Hf3Ti3CoSb2 in P-62m, on the lattice of Hf3Zr3CoSb2 | HSE06 hybrid DFT | density of states within about 0.2 eV of the Fermi energy 0.566 states/eV per atom